A neutral W vacancy in tetragonal TiWO4 (P-421m, #113) (24-site supercell, all Δμ = 0 relative to the elemental phases) was studied in PET-OMAD-S (machine-learned potential), where its ΔEf equals 1.27 eV.
Neutral F in an interstitial position in hexagonal PbHCl (P63/mmc, #194) (24-site supercell, all Δμ = 0 relative to the elemental phases) was studied in GGA-PBEsol, where its ΔEf equals -2.49 eV.
Within r2SCAN meta-GGA, a neutral Ge vacancy in monoclinic hafnium germanate (C2/c, #15) (24-site supercell, all Δμ = 0 relative to the elemental phases) is found to have a ΔEf of 11.01 eV.
A neutral Ti vacancy in trigonal Co3Ti3Ge2Si (P3, #143) (27-site supercell, all Δμ = 0 relative to the elemental phases) was studied in MACE-MPA-0 (machine-learned potential), where its ΔEf equals 2.68 eV.
Within DFT-LDA, a neutral Ga vacancy (site 4 of 4) in trigonal ordered GaTe0.25Se0.75 (P3m1, #156) (32-site supercell, all Δμ = 0 relative to the elemental phases) (remark: doubtful: it includes the strain energy of another functional's geometry) is found to have a ΔEf of 2.44 eV.
Within PET-OMat-S (machine-learned potential), a neutral La vacancy in tetragonal Ru2LaAs2 (I4/mmm, #139) (25-site supercell, all Δμ = 0 relative to the elemental phases) is found to have a ΔEf of 3.13 eV.
A neutral Si-on-C antisite in CSi5N8 (I-4) (56-atom cell, from the pure elements) was studied in r2SCAN meta-GGA (remark: doubtful: it includes the strain energy of another functional's geometry), where its ΔEf equals -5.90 eV.
Within PET-OMAD-S (machine-learned potential), a neutral Ga vacancy in orthorhombic ordered Ga0.5In0.5As0.5Sb0.5 (Pmm2, #25) (32-site supercell, all Δμ = 0 relative to the elemental phases) is found to have a ΔEf of 2.00 eV.
Neutral Li in an interstitial position in monoclinic ordered Ga1.5Al0.5O3 (Cm, #8) (30-site supercell, all Δμ = 0 relative to the elemental phases) was studied in GGA-PBEsol, where its ΔEf equals 0.95 eV.
A neutral Zr vacancy (site 1 of 2) in orthorhombic ordered Hf0.25Zr0.75N (Imm2, #44) (32-site supercell, all Δμ = 0 relative to the elemental phases) was studied in GGA-PBEsol, where its ΔEf equals 4.64 eV.
A neutral Li interstitial in CuO (P42/mmc) (32-atom cell, Cu-rich) was studied in vdW-DF-C09 (remark: doubtful: it includes the strain energy of another functional's geometry), where its ΔEf equals -0.72 eV.
Within rVV10, a neutral H interstitial in 2H-MoTe2 (P63/mmc) (24-atom cell, Te-rich) is found to have a ΔEf of 0.64 eV.